Formula  Space group  Case  Theory  Remark  A_iso(⁷⁵As) [MHz]  ⁷⁵As anisotropic hyperfine constant b (A∥ = a + 2b) [MHz]
zinc-blende GaAs  #216  chromium substitutional on gallium, charge -1, spin 2, about Cs symmetry, nucleus: As with 3 Ga at 2.41 to 2.43 Å and 1 Cr at 2.51 Å, 2.51 Å from the atom with the most spin  r2SCAN on HSE06 geometries  the isotropic part lacks core polarization; in a test radical the isotropic part was over 25% off the all-electron value  -11.4  -2.73